Computed values

According to PET-OMat-S (machine-learned potential), LuAuGe (P63mc) (-0.75% uniaxial strain along [11-20]) has an energy relative to the unstrained structure of 0.373 meV per atom and a uniaxial normal stress (compression negative) of -0.778 GPa.